Calculated properties

| compound | symmetry | method | remark | result |
|---|---|---|---|---|
| orthorhombic GaTaO4 | Pnc2, #30 | DFT-r2SCAN | signs depend on the cell's orientation | clamped-ion electro-optic coefficient r33 0.46 pm/V; clamped-ion electro-optic coefficient r51 0.06 pm/V; clamped-ion electro-optic coefficient r42 0.01 pm/V; clamped-ion electro-optic coefficient r13 0.06 pm/V; clamped-ion electro-optic coefficient r23 0.01 pm/V |
| tetragonal Ba(PF6)2 | P-4m2, #115 | r2SCAN and r2SCAN+rVV10 | signs depend on the cell's orientation | clamped-ion electro-optic coefficient r51 0.46 pm/V; clamped-ion electro-optic coefficient r13 0.45 pm/V |
| Ca3ZnGe5O14 | P321 | DFT-r2SCAN | signs depend on the cell's orientation | clamped-ion electro-optic coefficient r11 0.55 pm/V; clamped-ion electro-optic coefficient r41 0.00 pm/V |
| Ag2ScInS4 | I-4 | DFT-r2SCAN | signs depend on the cell's orientation | clamped-ion electro-optic coefficient r63 -3.06 pm/V; clamped-ion electro-optic coefficient r41 -3.08 pm/V; clamped-ion electro-optic coefficient r13 0.06 pm/V; clamped-ion electro-optic coefficient r51 0.06 pm/V |
| Janus SnSeS | - | r2SCAN and r2SCAN+rVV10 | signs depend on the cell's orientation | clamped-ion electro-optic coefficient r22 0.71 pm/V; clamped-ion electro-optic coefficient r33 1.33 pm/V; clamped-ion electro-optic coefficient r51 0.47 pm/V; clamped-ion electro-optic coefficient r13 0.33 pm/V |
| monoclinic AlAs3O9 | Cc, #9 | DFT-r2SCAN | signs depend on the cell's orientation | clamped-ion electro-optic coefficient r11 0.59 pm/V; clamped-ion electro-optic coefficient r42 0.65 pm/V; clamped-ion electro-optic coefficient r23 0.64 pm/V; clamped-ion electro-optic coefficient r13 -0.27 pm/V; clamped-ion electro-optic coefficient r33 -0.29 pm/V; clamped-ion electro-optic coefficient r31 -0.25 pm/V |
| orthorhombic Ba2Sc2O5 | Ima2, #46 | DFT-r2SCAN | signs depend on the cell's orientation | clamped-ion electro-optic coefficient r33 -0.77 pm/V; clamped-ion electro-optic coefficient r13 0.54 pm/V; clamped-ion electro-optic coefficient r51 0.55 pm/V; clamped-ion electro-optic coefficient r42 0.48 pm/V; clamped-ion electro-optic coefficient r23 0.48 pm/V |
| rhombohedral Li2ZrTeO6 | R3, #146 | DFT-r2SCAN | signs depend on the cell's orientation | clamped-ion electro-optic coefficient r33 0.72 pm/V; clamped-ion electro-optic coefficient r13 -0.22 pm/V; clamped-ion electro-optic coefficient r22 -0.39 pm/V; clamped-ion electro-optic coefficient r11 -0.10 pm/V; clamped-ion electro-optic coefficient r41 0.00 pm/V; clamped-ion electro-optic coefficient r51 -0.22 pm/V |
| monoclinic Ba2MoO3F4 | Cc, #9 | DFT-r2SCAN | signs depend on the cell's orientation | clamped-ion electro-optic coefficient r33 1.69 pm/V; clamped-ion electro-optic coefficient r31 -0.95 pm/V; clamped-ion electro-optic coefficient r51 0.38 pm/V; clamped-ion electro-optic coefficient r53 -0.87 pm/V; clamped-ion electro-optic coefficient r23 0.61 pm/V; clamped-ion electro-optic coefficient r21 -0.31 pm/V |
| tetragonal BeCN2 | I-42d, #122 | DFT-r2SCAN | signs depend on the cell's orientation | clamped-ion electro-optic coefficient r41 -0.06 pm/V; clamped-ion electro-optic coefficient r63 -0.10 pm/V |
| CdZnSe2 | P-4m2 | r2SCAN and r2SCAN+rVV10 | signs depend on the cell's orientation | clamped-ion electro-optic coefficient r51 2.52 pm/V; clamped-ion electro-optic coefficient r13 2.54 pm/V |
| orthorhombic K2SrCdSb2 | Pmc21, #26 | r2SCAN and r2SCAN+rVV10 | signs depend on the cell's orientation | clamped-ion electro-optic coefficient r23 2.27 pm/V; clamped-ion electro-optic coefficient r42 1.80 pm/V; clamped-ion electro-optic coefficient r51 -0.60 pm/V; clamped-ion electro-optic coefficient r33 -3.63 pm/V; clamped-ion electro-optic coefficient r13 -0.58 pm/V |